DFT results

r2SCAN on HSE06 geometries predicts that interstitial Mn in diamond-cubic Ge [Fd-3m] (at the measured lattice, charge +1, spin 2, about C3v symmetry, nucleus: Ge with 4 Ge at 2.43 to 2.53 Å and 1 Mn at 2.88 Å, 2.88 Å from the atom with the most spin, mean of 3 alike) (remark: the isotropic part lacks core polarization) has a ⁷³Ge isotropic HF parameter a of -1.03 MHz and a ⁷³Ge dipolar hyperfine constant T (A∥ = a$_{iso}$ + 2T) of 0.27 MHz. r2SCAN on HSE06 geometries gives the Y$_\text{Ge}$–Y$_\text{Ge}$ center in quartz-type GeO$_2$ (charge -1, spin 1/2, about C1 symmetry, nucleus: Ge with 4 O at 1.73 to 1.77 Å, 2.81 Å from the atom with the most spin) (remark: this charge is never the stable one; the isotropic part lacks core polarization) a ⁷³Ge isotropic HF parameter a of 2.29 MHz and a ⁷³Ge dipolar hyperfine constant T (A∥ = a$_{iso}$ + 2T) of 0.12 MHz.